Calculated properties

Crystal; System; Method; Remark; Mean length of the stretching bonds [Å]
α-cristobalite SiO2(101) with 4.9 single silanols per nm²; "band of the O-H stretch of OH bonded to Hf (the higher in wavenumber of 2 such; one mode per cell) at the reacting site after the step Hf-O-H* + SiH(NMe2)3 → Hf-O-SiH(NMe2)2* + HNMe2 (earlier: HfCl4 binds at O-H and loses Cl as HCl, then H2O replaces the grafted group's Cl with OH, releasing HCl (three times)), 1.6 nm² cell"; DFT-PBEsol; the product may have lower forms; 0.967